DFT results

* As2BaO4 (R-3m, No. 166): r2SCAN+D3(BJ) volume per atom 17 A^3/atom
* AlGaSSe2 (Cm): DD-r2SCANH calculated band gap Eg 2.9 eV